HSE06 predicts that a Si vacancy near the SiO2/4H-SiC(1-100) interface (interface 2, 5.6 Å deep in SiC (4H polytype), site with C coordination number 4) (remark: one site in one model; this method missed its lab check) has a vertical level above valence band of 4H-SiC (charge -1 to -2) of 2.85 eV, a relaxation energy after the vertical transition (charge -1 to -2) of 0.37 eV, a vertical level above valence band of 4H-SiC (charge -2 to -1) of 2.12 eV, a relaxation energy after the vertical transition (charge -2 to -1) of 0.36 eV and a mass-weighted displacement ΔQ between the charge states (-1/-2) of 1.0 amu^½ Å.